DFT results

## monoclinic HfO2 (P21/c), vanadium-on-Hf substitution, lowest formation energy configuration for each q
r²SCAN results
remark: not checked against measurements
lowest eigenvalue of the elastic dipole tensor in charge state +1, with the Fermi level at the VBM (positive for lattice expansion): -13.7 eV
middle principal elastic dipole moment at charge +1, Fermi level at VBM (sign convention: positive expands the crystal): -8.7 eV
largest elastic dipole eigenvalue at charge +1, Fermi energy at the valence-band maximum (positive if the lattice expands): -2.2 eV

## alpha-AlF3 (R-3c), interstitial Zn, with the pure elements as reservoirs
rev-vdW-DF2 with HSE06 band edges results
remark: a lower state may be missing; an unsure finite-size correction; not checked against measurements
defect formation energy with E_F halfway between the VBM and CBM: 2.00 eV
preferred defect charge q with the electron chemical potential at mid-gap: 2 e

## AlHF(ads) on Ir(111)
rev-vdW-DF2 results
remark: a bond is so stretched that an adsorbate may be little more than its pieces
shortest Al-Ir distance (adsorbate Al, surface Ir): 2.48 angstrom
shortest H-Ir distance (adsorbate H, surface Ir): 1.62 angstrom
intra-adsorbate Al–F bond length: 1.65 angstrom

## the gas-phase dissociative ionization e⁻ + Ni(CO)(CNMe) → Ni(CNMe)⁺ + CO + 2 e⁻, CNMe: methyl isocyanide
r²SCAN-D4//ωB97X-D3(BJ) results
remark: not checked against measurements
0 K thermochemical limit for the reaction: 9.06 eV

## α-cristobalite SiO2(101) with 4.9 single silanols per nm², C atom (in C10H25HfN2O; bonded to 3 H and N; C-N 1.45 Å) of the adsorbed product of the step O-Hf(NEtMe)3* + tBuOH → O-Hf(NEtMe)2(OtBu)* + HNEtMe (earlier: Hf(NEtMe)4 binds at O-H and loses NEtMe as HNEtMe), coverage 0.61 per nm²
r²SCAN on r²SCAN+rVV10 geometries results
remark: the product may have lower forms
ground-state Bader charge of C: 0.39 e
q_Bader(C) with the core hole (hole charge included): -0.76 e
adsorbate Bader electron gain in the core-hole state (overstates charge transfer): 0.08

## gaseous InCl3(OMe2)⁻, doublet, anion of: trichloro(dimethyl ether)indium
ωB97X-D3(BJ) results
q_Hirshfeld(In): 0.29 e
Hirshfeld charge q(Cl) per atom: -0.42 e
Hirshfeld charge on the dimethyl ether ligand: -0.03 e
In Hirshfeld spin population: 0.59
Hirshfeld spin density on each chlorine atom: 0.14
Hirshfeld spin population on the dimethyl ether ligand: 0.00

## amorphous Ta2O5 film surface with an areal OH density of 4.7/nm², reaction MoOCl4 → MoOCl3* + Cl* (with one of the surface's O pulled off it and onto the Mo), A = 1.27 nm² per cell
r²SCAN+rVV10 results
remark: one patch of a glass that a learned potential made; other bonds change too; the slab has a lower form
newly formed Mo-O bond length in the product: 1.69 angstrom
newly formed Cl-Ta bond length in the product: 2.45 angstrom

## the gas-phase ion-pair formation e⁻ + H2S → SH⁺ + H⁻ + e⁻
CCSD(T)//ωB97X-D3(BJ) results
remark: not checked against measurements
0 K thermochemical limit for the reaction: 13.47 eV

## the gas-phase dissociation RhO(OH)2⁺ → Rh(OH)2⁺ + O
ωB97M-V//ωB97X-D3(BJ) results
remark: not checked against measurements; unsure, as CCSD(T) disagrees; a ground state's spin is unsure
0 K dissociation energy: 2.49 eV

## cubic W (Im-3m), Cl at an interstitial site (Cl(i)), in equilibrium with Cl2 at 1 bar, compound phases excluded
PBEsol on rescaled r²SCAN geometries results
remark: not checked against measurements
common logarithm of the equilibrium Cl-to-host atom ratio in solid solution at 100 °C: -110.2
common logarithm of the equilibrium Cl-to-host atom ratio in solid solution at 400 °C: -63.1
common logarithm of the equilibrium Cl-to-host atom ratio in solid solution at 800 °C: -41.2

## Si-doped monoclinic HfO2 (P21/c) with 18.8% of cation sites substituted, 0 GPa, Hf26Si6O64 quasirandom supercell, single configuration
GGA-PBEsol results
remark: not checked against measurements
mean optical dielectric constant: 4.75

## cubic SiC (F-43m), recoil event initiated on the carbon sublattice, primary knock-on atom with 4 bonds to Si, given 18.8 eV of kinetic energy roughly 3° from [100], 52° from head-on with a bonded neighbor, aimed 0.2 Å wide of the C atom 4.3 Å ahead, one 184-atom simulation at 0 K
r²SCAN molecular dynamics results
kinetic energy of the primary knock-on atom at 2.59 fs: 16.53 eV
kinetic energy of the primary knock-on atom at 3.24 fs: 15.45 eV
kinetic energy of the primary knock-on atom at 5.26 fs: 11.94 eV
kinetic energy of the primary knock-on atom at 7.49 fs: 8.89 eV
kinetic energy of the primary knock-on atom at 10.99 fs: 6.73 eV
kinetic energy of the primary knock-on atom at 16.26 fs: 4.85 eV

## gas-phase dissociative electron attachment e⁻ + Ir(Me-amd)(CO)2 → Ir(CO)2 + Me-amd⁻, Me-amd: N,N'-dimethylacetamidinato
r²SCAN-D4//ωB97X-D3(BJ) results
remark: not checked against measurements
0 K thermochemical limit for the reaction: 2.78 eV

## aqueous conversion of [MoO3(C2O4)]²⁻ (distorted trigonal bipyramidal, singlet, ligand bound by 2 carboxyl O) to [MoO3(C2O4)(H2O)]²⁻ (octahedral, singlet, ligand bound by 2 carboxyl O), balanced by liquid water; ligand, in any protonation state: oxalate
LC-ωPBE-D3(BJ)/SMD//B3LYP-D4 with no outer waters results
remark: not checked against measurements
change in standard Gibbs free energy at 25 °C: 11.2 kJ/mol

## ZrO2:Ba (3.12 cat%) in the monoclinic P21/c phase with compensating V_O on 1.56% of sites, coherent with the (001) plane of the polar phase at +3% biaxial strain, in its own most stable orientation, one SQS supercell (Zr31BaO63)
DFT-LDA results
remark: not checked against measurements
total energy relative to the ferroelectric orthorhombic (Pca2_1) film: -84.7 meV per formula unit

## amorphous Al2O3 film surface with an areal OH density of 7.2/nm², Mo(CO)6 adsorbed on a full inhibitor layer of butyl(dimethylamino)dimethylsilane (bound by SiMe2(nBu)(NMe2) + H* → SiC6H15* + C2H7N; 2.7 per nm²), less one molecule per cell,, A = 1.11 nm² per cell
rev-vdW-DF2//r²SCAN+rVV10 results
remark: not checked against measurements; one patch of a glass that a learned potential made; the reference layer relaxed to a lower form; the slab has a lower form
adsorption energy for molecular (undissociated) adsorption, negative if favorable: -0.40 eV

## gas-phase reaction [GaMeCl2]2 → 2 GaMeCl2
r²SCAN-D4//PBE0-D3(BJ) results
ΔH_298K of dissociation: 104.0 kJ/mol

## wurtzite-type AlN with magnesium substituted on 8.33% and tin on 8.33% of the cation sites, 0 GPa, Al40Mg4Sn4N48 quasirandom supercell, single configuration
r²SCAN+rVV10 results
mean in-plane Born effective charge of Al (plane normal to c): 2.54 e
mean Z*_zz of Al (z ∥ c): 2.69 e
mean in-plane Born effective charge of Mg (plane normal to c): 1.82 e
mean Z*_zz of Mg (z ∥ c): 1.99 e
mean in-plane Born effective charge of Sn (plane normal to c): 3.18 e
mean Z*_zz of Sn (z ∥ c): 3.46 e

## near-interface As dangling bond in Al2O3/In0.5Ga0.5As(110) with two As-Ga back bonds and one As-In back bond, 0.6 Å from interface 1 into the In0.5Ga0.5As, whose upper (110) face abuts Al2O3
r²SCAN results
remark: one site in one model; one charge is only metastable; the defect moves or rebonds away from this site; a charge may be bound only by the small cell; the same calculation in HSE06 failed its lab check on Si and SiC
(0/-1) charge transition level above the VBM of In0.5Ga0.5As: -0.19 eV

## Ru(0001) whose terrace holds 4.0 F atoms per nm², etch step *RuO + *F → RuOF(g) (the Ru is an adatom, and takes F from the terrace), surface area of 1.01 nm² per cell
rev-vdW-DF2//r²SCAN+rVV10 results
remark: not checked against measurements; a higher saddle may lie on the way; a structure isn't fully relaxed; its electronic state is in doubt
E_a: 0.58 eV
barrier for the reverse step, starting from the adsorbed products: 0.58 eV

## reaction TiCpCl3* → TiCpCl2* + Cl* on Si-terminated C49-TiSi2(021) (axes a < c < b)
harmonic transition-state theory on rev-vdW-DF2 results
remark: this method missed its lab check on barriers; DFT didn't follow the whole path
base-10 logarithm of the forward reaction rate constant in s⁻¹ at 200 °C: 10.8
base-10 logarithm of the forward reaction rate constant in s⁻¹ at 300 °C: 11.1
base-10 logarithm of the forward reaction rate constant in s⁻¹ at 400 °C: 11.2
base-10 logarithm of the reactive sticking coefficient at 300 °C: -2.2

## exchange reaction PtF6(g) + Si2H6(g) → PtHF5(g) + SiH3SiH2F(g)
ωB97X-D3(BJ) results
remark: a species has a lower, rearranged form
ΔS of reaction at 1 bar and 298 K: 56.9 J/(mol K)
zero-point energy correction to the reaction enthalpy: 0.3 kJ/mol

## *CH3CHCH2 → *CH2CHCH2 + *H over Rh(211)
harmonic transition-state theory on r²SCAN+rVV10//rev-vdW-DF2 results
remark: the same calculation in rev-vdW-DF2 missed its lab check on barriers; the slab's lower magnetic state isn't used
base-10 logarithm of the forward reaction rate constant in s⁻¹ at 200 °C: 12.1
base-10 logarithm of the forward reaction rate constant in s⁻¹ at 300 °C: 12.2
base-10 logarithm of the forward reaction rate constant in s⁻¹ at 400 °C: 12.3
lg(k_rev/s⁻¹) at 300 °C, site-normalised, unit coverages: 6.6
base-10 logarithm of the reactive sticking coefficient at 300 °C: 0.0

## the aqueous cleavage of the Si-C bond of Si(OH)3-CH2NH2 (a cluster model of a low-k film, as made or after a plasma) by HF2⁻, 3 further explicit waters, etchant at 1 mol/L, associative path
LC-ωPBE-D3(BJ)/SMD//B3LYP-D4 results
remark: this method missed its lab check; the change with temperature is unreliable; B3LYP-D4 and ωB97M-V disagree, so the saddle may be misplaced
base-10 logarithm of the per-bond Eyring rate in s⁻¹ at 80 °C and an etchant concentration of 1 mol L⁻¹: -4.9